Calculated properties

With PBEsol ΔSCF on r²SCAN+rVV10 geometries, we obtain for an O atom (in a molecule with no bond to the surface; bonded to H and S; donating an H bond to O) of intact adsorbed MeSO3H on Si(100)-2×1 surface saturated with H–Si–Si–OH dimers, all oriented the same way within a row (coverage 0.85 per nm²) (remark: not checked against measurements; the surface is metastable, as it has a lower form; at best metastable, as a reacted form is lower) a core-level O 1s binding-energy shift (relative to O bonded to H and S in gaseous MeSO3H) of -2.16 eV.

Calculations on a surface O atom (bonded to H and 3 La; 0.5 Å above the adsorbate-free surface's top heavy atom) beside reacted H2S (split into SH (on La) and H (on O)) on bare h-La$_2$O$_3$(0001) (coverage 0.83 per nm²) with HSE06 ΔSCF on r²SCAN+rVV10 geometries (remark: its lab check passed, but had no case like this; the substrate's O line converged slowly; other products may be lower; a little less sure, as it converged slowly) yield an O 1s core-level shift with respect to the substrate line of 2.98 eV.

Calculations on an O atom (neighbours Ga at 1.81 Å (which has 4 O), Ga at 1.83 Å (4 O), In at 2.26 Å (3 O); 2.77 Å from the defect) at an O vacancy with one H 2.5 Å away (charge -1; as H on metal; the missing O was bonded to 4 In; the metals nearest to the vacant site are In at 1.9 Å, In at 2.0 Å, In at 2.5 Å, In at 2.7 Å and Ga at 3.6 Å) in low-density amorphous InGaZnO$_4$ (5.53 g/cm³) with HSE06 ΔSCF on r²SCAN geometries (remark: not checked against measurements; a learned potential made the glass; metals trap two of the electrons, and in HSE06 such forms are almost never as stable as charge +1; includes a lasting rearrangement of the glass; without the cell's charged background, about 0.2 eV higher per unit of positive charge) yield an E$_B$(O 1s) − ⟨E$_B$(O 1s, defect-free film)⟩ of 0.12 eV.

Calculations on an O atom (neighbours Zn at 1.92 Å (which has 4 O), Zn at 1.96 Å (4 O), Zn at 2.01 Å (4 O), Ga at 2.10 Å (3 O); 3.09 Å from the defect) at an O vacancy holding one H (charge -1; as H on metal; the missing O was bonded to 2 In and 1 Ga; nearest metals Ga at 1.6 Å, In at 1.7 Å, In at 2.4 Å, Zn at 3.3 Å and Zn at 3.7 Å) in amorphous In-Ga-Zn oxide (In:Ga:Zn = 5:1:6) with r²SCAN ΔSCF (remark: not checked against measurements; a learned potential made the glass; it may ionize in a larger cell; metals trap two of the electrons, and in HSE06 such forms are almost never as stable as charge +1; without the cell's charged background, about 0.2 eV higher per unit of positive charge) yield an E$_B$(O 1s) − ⟨E$_B$(O 1s, defect-free film)⟩ of 0.18 eV.

With HSE06 ΔSCF, we obtain for an O atom (bonded to 3 Al at 1.73 to 1.95 Å; 3.0 Å from the defect's centre; 3.1 Å into the amorphous Al2O3 from the interface) at an O vacancy with added Cl (charge +1; 2.1 Å into the amorphous Al2O3 from the interface) in a stack of all-amorphous Al$_2$O$_3$-on-InGaZnO$_4$ stack (remark: atoms' shifts narrowly missed their lab check; one small model of the interface; includes a wider rearrangement of the stack) an O 1s core-level shift with respect to the mean binding energy in the interior of a-Al$_2$O$_3$ without the defect of 0.56 eV.

With PBEsol ΔSCF on HSE06 geometries, we obtain for an O atom (bonded to 1 Si at 1.60 Å and 1 Hf at 2.04 Å with an angle of 124°; 2.7 Å from the defect's centre; 0.5 Å into the amorphous SiO2 from the SiO2/HfO2 interface nearest the channel's upper face) at interstitial O (charge -2; 3.1 Å into the amorphous SiO2 from the SiO2/HfO2 interface nearest the channel's upper face) in a stack of HfO$_2$-on-SiO$_2$ dielectric stack on the (001) surface of silicon (remark: atoms' shifts narrowly missed their lab check; one small model of the interface; includes a wider rearrangement of the stack; atoms move off their sites) an O 1s chemical shift relative to the same atom in the absence of the defect of -1.89 eV, an O 1s core-level shift in the initial-state approximation, with respect to the same atom in the absence of the defect of -1.20 eV and a final-state (screening) contribution to the O 1s binding energy shift relative to the same atom in the defect-free structure of -0.69 eV.

With HSE06 ΔSCF on r²SCAN+rVV10 geometries, we obtain for an O atom (in C7H12HfNO; bonded to H and Hf, and to Hf of the surface) of the adsorbed product of the step O-Hf(C5H5)(NMe2)2* + H2O → O-Hf(C5H5)(NMe2)(OH)* + HNMe2 (earlier: HfCp(NMe2)3 binds at O-H and loses NMe2 as HNMe2) on surface-hydroxylated m-HfO$_2$(001) (7.6 OH_br/nm²) (coverage 0.95 per nm²) (remark: not checked against measurements; the product may have lower forms) an E$_B$(O 1s) − E$_B$(O 1s of O bonded to 2 H in gas-phase H$_2$O) of -3.07 eV.

Calculations on an O atom (bonded to 3 Hf at 2.00 to 2.17 Å; 2.4 Å from the defect's centre; 7.1 Å into the amorphous HfO2 from the other interface) at an O vacancy (charge 0; 6.6 Å into the amorphous HfO2 from the interface) in a stack of HfO2 on Si(001) with HSE06 ΔSCF (remark: atoms' shifts narrowly missed their lab check; one small model of the interface) yield an O 1s chemical shift relative to the same atom in the absence of the defect of 0.48 eV.

With PBEsol ΔSCF on r²SCAN geometries, we obtain for $\mathrm{Sc_{Zr}}$–$\mathrm{Hf_{Zr}}$ in baddeleyite (ZrO$_2$) (charge -1, atom: O with 2 Zr at 2.13 to 2.24 Å, 1 Hf at 2.20 Å and 1 Sc at 2.21 Å, 2.2 Å from the defect) (remark: such values missed their lab check) an O 1s BE shift referenced to the same crystallographic site in the pristine host of -0.37 eV and an O 1s core-level binding energy shift relative to the average over O sites in the perfect crystal of -0.15 eV.

Calculations on an O atom (of a hydroxyl; neighbours Zn at 2.15 Å (which has 4 O), In at 2.22 Å (6 O), Zn at 2.33 Å (5 O); H at 0.968 Å; 0.97 Å from the defect) at interstitial H (charge -1; as a hydroxyl; nearest metals Zn at 2.5 Å, Zn at 2.8 Å, In at 2.8 Å, In at 2.8 Å and Zn at 2.8 Å) in amorphous 5:1:3 indium-gallium-zinc oxide with HSE06 ΔSCF on r²SCAN geometries (remark: a learned potential made the glass; it may ionize in a larger cell; metals trap two of the electrons, and in HSE06 such forms are almost never as stable as charge +1; includes a lasting rearrangement of the glass; without the cell's charged background, about 0.2 eV higher per unit of positive charge) yield an E$_B$(O 1s) − ⟨E$_B$(O 1s, defect-free film)⟩ of 1.14 eV.

Calculations on an O atom (bonded to 1 H at 0.98 Å, 1 Zn at 2.00 Å and 2 In at 2.11 to 2.50 Å; bonded to the added H; 6.6 Å into the amorphous In3GaZn2O8 from the other interface) at W on In's site with added H (charge +4; 7.1 Å into the amorphous In3GaZn2O8 from the interface) in a stack of amorphous Al2O3 on amorphous In3GaZn2O8 with PBEsol ΔSCF on HSE06 geometries (remark: atoms' shifts narrowly missed their lab check; one small model of the interface; includes a wider rearrangement of the stack) yield an O 1s core-level shift with respect to the mean binding energy in the interior of a-In$_3$GaZn$_2$O$_8$ without the defect of 2.26 eV, an initial-state O 1s CLS vs. the mean line of the defect-free a-In$_3$GaZn$_2$O$_8$ interior of 1.71 eV and a final-state shift ΔE$_{FS}$(O 1s) vs. the mean line inside a-In$_3$GaZn$_2$O$_8$ without the defect of 0.55 eV.

With LAK ΔSCF on r²SCAN geometries, we obtain for an O atom (neighbours Ga at 1.89 Å (which has 4 O), Zn at 1.97 Å (4 O), Zn at 2.01 Å (4 O), In at 2.25 Å (6 O); 3.89 Å from the defect) at an O vacancy (charge +2; the missing O was bonded to 1 In, 1 Ga and 1 Zn; nearest metals Zn at 2.7 Å, Zn at 2.7 Å, Ga at 2.8 Å, In at 3.1 Å and Ga at 3.6 Å) in amorphous 2:1:2 indium-gallium-zinc oxide (remark: not checked against measurements; a learned potential made the glass; includes a lasting rearrangement of the glass; without the cell's charged background, about 0.2 eV higher per unit of positive charge) an E$_B$(O 1s) − ⟨E$_B$(O 1s, defect-free film)⟩ of 0.67 eV.

Calculations on an O atom (in C13H17HfO; bonded to C and Hf, and to Mo of the surface) of reacted Hf(MeCp)2Me(OMe) (split into C13H17HfO (on Mo and O) and CH3 (on Mo)) on Mo(110)-(2×1) with 0.5 ML of O in threefold hollow sites (coverage 0.55 per nm²) with r²SCAN ΔSCF on r²SCAN+rVV10 geometries (remark: not checked against measurements; other products may be lower) yield a core-level O 1s binding-energy shift (relative to O bonded to C and Hf in gaseous Hf(MeCp)2Me(OMe), after adding the adsorbate-free surface's work function) of 0.21 eV, an initial-state part of the O 1s shift (relative to O bonded to C and Hf in gaseous Hf(MeCp)2Me(OMe), after adding the adsorbate-free surface's work function) of 2.24 eV and a final-state (screening) part of the O 1s shift (relative to O bonded to C and Hf in gaseous Hf(MeCp)2Me(OMe), after adding the adsorbate-free surface's work function) of -2.03 eV.

With HSE06 ΔSCF on r²SCAN geometries, we obtain for an O atom (neighbours Ga at 1.82 Å (which has 4 O), Zn at 1.97 Å (4 O), In at 2.19 Å (5 O)) in amorphous 2:1:3 indium-gallium-zinc oxide (defect-free, quenched sample 4) (remark: not checked against measurements; a learned potential made the glass) an E$_B$(O 1s) − ⟨E$_B$(O 1s, defect-free film)⟩ of 0.06 eV.

Calculations on an O atom (of a hydroxyl; neighbours Zn at 1.92 Å (which has 4 O), Zn at 2.13 Å (4 O); H at 0.967 Å; 0.97 Å from the defect) at interstitial H (charge -1; as a hydroxyl; nearest metals Zn at 2.5 Å, Zn at 2.6 Å, Zn at 2.7 Å, Zn at 2.7 Å and In at 2.9 Å) in amorphous indium zinc oxide with an atomic In:Zn ratio of 1:3 with HSE06 ΔSCF on r²SCAN geometries (remark: a learned potential made the glass; it may ionize in a larger cell; metals trap two of the electrons, and in HSE06 such forms are almost never as stable as charge +1; includes a lasting rearrangement of the glass; without the cell's charged background, about 0.2 eV higher per unit of positive charge) yield an E$_B$(O 1s) − ⟨E$_B$(O 1s, defect-free film)⟩ of 0.55 eV.

Calculations on an O atom (bonded to 2 Si at 1.61 to 1.66 Å with an angle of 134°; 2.6 Å from the defect's centre; 3.7 Å into the amorphous SiO2 from the electrode's outer plane) at an O vacancy (3.9 Å into the amorphous SiO2 from the electrode's outer plane) in a stack of amorphous SiO2 between TiN(001) electrodes with 1.7 more O per nm² with r²SCAN ΔSCF (remark: atoms' shifts narrowly missed their lab check; one small model of the interface; the shift's zero is unsure by a few tenths of an eV) yield an O 1s XPS chemical shift from the mean binding energy 3–5.5 Å from the metal electrode in defect-free amorphous SiO$_2$ of -0.11 eV.

With PBEsol ΔSCF on HSE06 geometries, we obtain for an O atom (bonded to 2 Hf at 2.08 to 2.17 Å and 1 Zr at 2.12 Å; 2.7 Å from the defect's centre; 1.9 Å into the orthorhombic Hf0.5Zr0.5O2 from the interface) at an O vacancy with added 2 F (charge 0; at the interface) in a stack of layer of (100)-oriented o-Hf$_{0.5}$Zr$_{0.5}$O$_2$ with an amorphous SiO$_2$ underlayer (remark: atoms' shifts narrowly missed their lab check; one small model of the interface; the alloy is an ordered stand-in) an O 1s chemical shift relative to the same atom in the absence of the defect of 0.01 eV, an O 1s core-level shift in the initial-state approximation, with respect to the same atom in the absence of the defect of 0.04 eV and a final-state (screening) contribution to the O 1s binding energy shift relative to the same atom in the defect-free structure of -0.03 eV.

With LAK ΔSCF on r²SCAN geometries, we obtain for an O atom (neighbours Zn at 1.96 Å (which has 4 O), Zn at 1.97 Å (4 O), Zn at 2.04 Å (4 O), Zn at 2.05 Å (4 O)) in amorphous gallium zinc oxide with an atomic Ga:Zn ratio of 1:5 (defect-free, quenched sample 6) (remark: not checked against measurements; a learned potential made the glass) an E$_B$(O 1s) − ⟨E$_B$(O 1s, defect-free film)⟩ of 0.44 eV.

With r²SCAN ΔSCF, we obtain for an O atom (neighbours Ga at 1.90 Å (which has 4 O), Zn at 1.99 Å (4 O), Zn at 2.15 Å (5 O), Zn at 2.21 Å (4 O); 2.55 Å from the defect) at an O vacancy (charge 0; the missing O was bonded to 2 Ga and 1 Zn; nearest metals Zn at 1.5 Å, Ga at 1.6 Å, Ga at 2.5 Å, Zn at 3.0 Å and Ga at 3.3 Å) in amorphous gallium zinc oxide with an atomic Ga:Zn ratio of 1:1 (remark: not checked against measurements; a learned potential made the glass) an E$_B$(O 1s) − ⟨E$_B$(O 1s, defect-free film)⟩ of 0.08 eV.

Calculations on an O atom (neighbours Ga at 1.90 Å (which has 4 O), Zn at 1.97 Å (4 O), Zn at 2.02 Å (4 O), Zn at 2.09 Å (4 O); 1.88 Å from the defect) at an O vacancy (charge +2; the missing O was bonded to 1 Ga and 2 Zn; nearest metals Zn at 1.8 Å, Ga at 2.4 Å, Zn at 2.5 Å, Zn at 2.7 Å and Ga at 2.8 Å) in amorphous 1:3:6 indium-gallium-zinc oxide with r²SCAN ΔSCF (remark: not checked against measurements; a learned potential made the glass; includes a lasting rearrangement of the glass; without the cell's charged background, about 0.2 eV higher per unit of positive charge) yield an E$_B$(O 1s) − ⟨E$_B$(O 1s, defect-free film)⟩ of 1.04 eV.

Calculations on $\mathrm{Zr_{Y}}$–$\mathrm{Ge_{Y}}$ in cubic Y$_2$O$_3$ (charge -2, on the Y site with 6 O at 2.25 to 2.33 Å and the Y site with 6 O at 2.28 Å, atom: O with 1 Zr at 1.97 Å and 2 Y at 2.21 to 2.32 Å, 2.0 Å from the defect) with HSE06 ΔSCF on r²SCAN geometries (remark: such values missed their lab check) yield an O 1s core-level shift relative to the perfect crystal of -0.96 eV.

Calculations on an O atom (bonded to 1 Zn at 1.91 Å and 2 In at 2.10 to 2.23 Å; 2.7 Å from the defect's centre; 1.5 Å into the amorphous InGaZnO4 from the interface) at Cu on Ga's site with added H (charge 0; spin moment 1 μB; 3.6 Å into the amorphous InGaZnO4 from the interface) in a stack of model 2 of the amorphous SiO$_2$/amorphous InGaZnO$_4$ heterostructure with r²SCAN ΔSCF on HSE06 geometries (remark: atoms' shifts narrowly missed their lab check; one small model of the interface; the mean of any spin-split line; a lower structure may be missing) yield an O 1s core-level shift with respect to the mean binding energy in the interior of a-InGaZnO$_4$ without the defect of -0.56 eV.

With r²SCAN ΔSCF, we obtain for an O atom (bonded to 3 Hf at 2.11 to 2.25 Å and 1 Ta at 2.23 Å; 3.8 Å from the defect's centre; 2.2 Å into the monoclinic HfO2(001) from the electrode's outer plane) at an O vacancy (2.1 Å into the monoclinic HfO2(001) from the electrode's outer plane) in a stack of monoclinic-phase HfO$_2$(001) capacitor with TaC(001) electrodes (remark: atoms' shifts narrowly missed their lab check; one small model of the interface; the stack has a lower, rebuilt form; atoms move off their sites) an O 1s chemical shift relative to the same atom in the absence of the defect of 0.62 eV.

Calculations on an O atom (neighbours Zn at 1.90 Å (which has 4 O), Zn at 1.92 Å (3 O), In at 2.22 Å (5 O), Zn at 2.27 Å (5 O); 3.02 Å from the defect) at interstitial H (charge -1; as H on metal; nearest metals Zn at 1.6 Å, Zn at 1.6 Å, In at 2.9 Å, In at 2.9 Å and In at 3.2 Å) in amorphous indium zinc oxide with an atomic In:Zn ratio of 1:1 with r²SCAN ΔSCF (remark: not checked against measurements; a learned potential made the glass; usually not the lowest form at this charge; includes a lasting rearrangement of the glass; without the cell's charged background, about 0.2 eV higher per unit of positive charge) yield an E$_B$(O 1s) − ⟨E$_B$(O 1s, defect-free film)⟩ of -0.12 eV.

Calculations on an O atom (bonded to 2 Al at 1.82 to 1.84 Å and 1 Ga at 1.91 Å; 3.7 Å from the defect's centre; 0.9 Å into the amorphous Al2O3 from the interface at the Ga face (0001) of Al0.25Ga0.75N) at interstitial H (charge +1; 0.7 Å into the amorphous Al2O3 from the interface at the Ga face (0001) of Al0.25Ga0.75N) in a stack of Al$_2$O$_3$/Al$_{0.25}$Ga$_{0.75}$N(0001) with HSE06 ΔSCF (remark: atoms' shifts narrowly missed their lab check; one small model of the interface; the glass has partly ordered; a bond of the stack has broken) yield an O 1s core-level shift with respect to the mean binding energy in the interior of a-Al$_2$O$_3$ without the defect of 0.49 eV.

With PBEsol ΔSCF on HSE06 geometries, we obtain for an O atom (bonded to 2 Si at 1.70 to 1.71 Å and 1 Hf at 2.43 Å; 1.6 Å from the defect's centre; 0.5 Å into the amorphous SiO2 from the interface) at an O vacancy (charge +2; 0.6 Å into the amorphous SiO2 from the interface) in a stack of monoclinic HfO$_2$(001) film on an amorphous SiO$_2$ substrate (remark: atoms' shifts narrowly missed their lab check; one small model of the interface; atoms move off their sites; includes this model's interface dipole) an O 1s core-level shift relative to the mean binding energy inside the defect-free monoclinic HfO$_2$ of 2.99 eV, an initial-state O 1s binding-energy shift with respect to the mean peak position inside the monoclinic HfO$_2$ without the defect of 2.12 eV and a final-state relaxation contribution to the O 1s BE shift relative to the average for atoms inside pristine monoclinic HfO$_2$ of 0.87 eV.

With LAK ΔSCF on r²SCAN geometries, we obtain for an O atom (neighbours Ga at 1.86 Å (which has 4 O), Ga at 1.87 Å (4 O), Ga at 1.92 Å (4 O); 2.07 Å from the defect) at an O vacancy (charge +2; the missing O was bonded to 3 Ga; nearest metals Ga at 2.1 Å, Ga at 2.2 Å, Ga at 3.0 Å, Ga at 3.1 Å and Ga at 3.3 Å) in amorphous Ga2O3 (remark: not checked against measurements; a learned potential made the glass; without the cell's charged background, about 0.2 eV higher per unit of positive charge) an E$_B$(O 1s) − ⟨E$_B$(O 1s, defect-free film)⟩ of 1.15 eV.

Calculations on an O atom (bonded to 2 Si at 1.64 Å with an angle of 123°; 5.3 Å from the defect's centre; 3.8 Å into the amorphous SiO2 from the interface) at interstitial H (charge +1; at the interface) in a stack of nitrided SiO$_2$ on the (11$\bar{2}$0) face of 4H-SiC with r²SCAN ΔSCF on HSE06 geometries (remark: atoms' shifts narrowly missed their lab check; one small model of the interface) yield an O 1s chemical shift relative to the same atom in the absence of the defect of 0.36 eV.

With HSE06 ΔSCF, we obtain for an O atom (bonded to 1 H at 1.00 Å and 2 Ga at 1.89 to 1.95 Å; bonded to the added H; 3.3 Å into the amorphous InGaZnO4 from the interface) at interstitial H (charge +1; 4.0 Å into the amorphous InGaZnO4 from the interface) in a stack of all-amorphous HfO$_2$-on-InGaZnO$_4$ stack (remark: atoms' shifts narrowly missed their lab check; one small model of the interface) an O 1s core-level shift with respect to the mean binding energy in the interior of a-InGaZnO$_4$ without the defect of 1.48 eV.

Calculations on the O atom (of those within 4 Å) whose 1s level changes most at interstitial H (charge -1) in amorphous indium gallium oxide with an atomic In:Ga ratio of 1:2 with LAK ΔSCF on r²SCAN geometries (remark: not checked against measurements; a learned potential made the glass; without the cell's charged background, about 0.2 eV higher per unit of positive charge; some sites include a lasting rearrangement of the glass; most sites probably have a lower form) yield a site-averaged oxygen 1s core-electron binding energy shift (ΔCEBE) for the 13 sites bonded to 1 indium and 2 gallium atoms, relative to the oxygen mean in the defect-free film of -0.30 eV.

With r²SCAN ΔSCF, we obtain for the O atom (of those within 4 Å) whose 1s level changes most at an O vacancy holding two H (charge 0) in amorphous indium gallium oxide with an atomic In:Ga ratio of 2:1 (remark: not checked against measurements; a learned potential made the glass; some sites aren't minima in HSE06; some sites include a lasting rearrangement of the glass) a ΔE$_B$(O 1s) relative to the O average in the defect-free film (mean of 8 sites) of -0.09 eV, a shift in O 1s core-electron binding energy (ΔCEBE) from the O average of the film without defects, minimum of 8 sites of -0.84 eV, an O 1s core-level shift (CLS) from the mean O 1s BE of the defect-free film, maximum across 8 sites of 0.40 eV and a site-to-site variation (1σ) in the O 1s core-level shift across 8 sites of 0.37 eV.

Calculations on an O atom (in C9H21O3Ti; bonded to C and Ti, and to Ti of the surface; one of 2 alike) of the adsorbed product of the step Ti(OiPr)4 → Ti(OiPr)3* + OiPr* on bare anatase TiO2(101) (coverage 0.86 per nm²) with PBEsol ΔSCF on r²SCAN+rVV10 geometries (remark: not checked against measurements; the product may have lower forms) yield a ΔE$_B$ O 1s vs. gas-phase Ti(OiPr)4 O bonded to C and Ti of 0.63 eV.